Computed values

Task: estimate the r²SCAN+rVV10 shifted to the HSE06 gap result for KCdPuTe3 (Cmcm).
Answer: refractive index at 589 nm (along a) 3.01, refractive index at 589 nm (along b) 2.60 and refractive index at 589 nm (along c) 2.92

Q: What does r2SCAN meta-GGA give for cubic Cu2IrGa (F-43m)?
A: The states at the Fermi level is 0.35 per eV per atom.

Q: What does r2SCAN meta-GGA give for orthorhombic Sc3Zr4Ti (Pmm2)?
A: The elastic constant (C44) is 38.1 GPa, the elastic constant (C55) is 37.4 GPa and the elastic constant (C66) is 42.4 GPa.

Task: estimate the r2SCAN meta-GGA result for ZrPt2 (I4/mmm).
Answer: mean Bader charge (Zr) 1.90 e and mean Bader charge (Pt) -0.95 e

Task: estimate the r2SCAN meta-GGA result for trigonal CaLaCu2Si2 (P-3m1) (remark: metallic, and in good metals electrons carry most of the heat).
Answer: bulk over shear modulus 1.65, longitudinal sound speed 5.29 km/s, transverse sound speed 3.06 km/s, mean sound speed 3.40 km/s, Debye temperature 368 K and minimum lattice thermal conductivity 0.84 W/(m K)

Q: What does r²SCAN+U+rVV10 shifted to the HSE06 gap give for monoclinic Na2Mn2(C2O4)3·2H2O (P21/c)?
A: The onset of direct absorption at 1 per μm is 4.19 eV, the calculated onset above band gap is 0.13 eV, the onset of direct absorption at 10 per μm is 5.83 eV, the direct absorption at 589 nm is 0.00 per μm and the efficiency of an ideal solar cell 0.5 μm thick by direct absorption is 0.0 %.

Task: estimate the r²SCAN+rVV10 result for trigonal Ba3CrU2S9 (P-3m1).
Answer: nearest neighbours (Cr–S) 2.38 Å, nearest neighbours (U–S) 2.55 Å and nearest neighbours (Ba–S) 3.53 Å

Task: estimate the r2SCAN meta-GGA result for orthorhombic RaMg2S3 (Immm).
Answer: nearest neighbours (Mg–S) 2.47 Å and nearest neighbours (Ra–S) 3.36 Å